Calculated properties

With PBEsol, we obtain for Al3GaGe4Mn4 [I4mm] a volume per atom of 14.4 A^3/atom. Calculations on Br2CsIPb [Cmc21] with r²SCAN yield a volume per atom of 41.8 A^3/atom. Calculations on AgCsMgS2 [Cmme] with r2SCAN-L yield a volume per atom of 27.4 A^3/atom. With HSE06, we obtain for Ag4Pd2InSb [Immm] a volume per atom of 18.2 A^3/atom.